Calculated properties

| compound | symmetry | system | method | remark | result |
|---|---|---|---|---|---|
| Sr2GaTaO6 | I4/m | Cl substitutional on O (6-fold site), site fraction 1/24 | DFT (PBE) | doubtful: the moment doesn't fit the electron count, so bands are partly filled on this k-mesh | net spin moment of the cell 0.553 μB; largest spin moment on one atom 0.186 μB |
| CuInGeSe4 | I-4 | neutral vacant In site, 35-atom supercell | DFT (PBE) | doubtful: the moment doesn't fit the electron count, so bands are partly filled on this k-mesh | net spin moment of the cell 2.446 μB; largest spin moment on one atom 0.187 μB |
| GaAlO3 | R-3 | neutral Al interstitial, 40-atom cell | revPBE+D3(BJ) | - | net spin moment of the cell 1 μB; largest spin moment on one atom 0.457 μB |
| InTe | - | I substitutional on Te in a sheet, with 12.5% iodine | DFT (PBE) | doubtful | net spin moment of the cell 0.219 μB; largest spin moment on one atom 0.020 μB |
| In3Ga9Te2SeS9 | P31m | neutral Ga-on-S antisite (site 2 of 4), 24-atom cell | PBE+D3(BJ) | doubtful: the moment doesn't fit the electron count, so bands are partly filled on this k-mesh | net spin moment of the cell 0.874 μB; largest spin moment on one atom 0.093 μB |
| Ba2ZrTiO6 | Fm-3m | neutral vacant Ba site, 40-atom supercell | r2SCAN meta-GGA | doubtful: the moment doesn't fit the electron count, so bands are partly filled on this k-mesh | net spin moment of the cell 0.667 μB; largest spin moment on one atom 0.032 μB |
| α-BiFeO3 | - | neutral vacant Fe site, 30-atom supercell | DFT (PBE) | - | net spin moment of the cell 0.000 μB; largest spin moment on one atom 3.551 μB |
| ScAlSe3 | P3m1 | Sn substituting for Al, 1 in 7 | DFT-LDA | - | net spin moment of the cell 0.938 μB; largest spin moment on one atom 0.186 μB |
| pyrochlore La2Ti2O7 | - | vanadium substitutional on Ti, site fraction 1/8 | r2SCAN meta-GGA | - | net spin moment of the cell 1 μB; largest spin moment on one atom 0.807 μB |
| BeTeO4 | I-4 | neutral vacant Te site, 30-atom supercell | r²SCAN+D3(BJ) | - | net spin moment of the cell 2 μB; largest spin moment on one atom 0.313 μB |
| MgMnTe2 | P-4m2 | In substitutional on Mg, site fraction 1/8 | HSE06 hybrid DFT | doubtful | net spin moment of the cell 1 μB |
| PbSi4C5 | I-4 | neutral vacant C site (4-fold site), 30-atom supercell | DFT-LDA | doubtful: the moment doesn't fit the electron count, so bands are partly filled on this k-mesh | net spin moment of the cell 1.099 μB; largest spin moment on one atom 0.187 μB |
| Ba2SnTiO6 | Fm-3m | Sb substitutional on Ti, site fraction 1/4 | DFT (PBEsol) | doubtful | net spin moment of the cell 0.479 μB; largest spin moment on one atom 0.100 μB |
| MgSn2O3 | P21/m | Au substituting for Mg, 1 in 4 | LAK | - | net spin moment of the cell 1 μB; largest spin moment on one atom 0.507 μB |
| WMoS2Se2 | P-6m2 | As substitutional on S, ε_biaxial = +1.5%, strain plane (0001) in the ordered-cell basis, As doping level 25% | MS2 | doubtful | net spin moment of the cell 0.147 μB; largest spin moment on one atom 0.096 μB |
| HfSnS4 | P-3m1 | P substitutional on S (next to 3 Hf), site fraction 1/16 | PBE0 | doubtful | net spin moment of the cell 0.500 μB; largest spin moment on one atom 0.123 μB |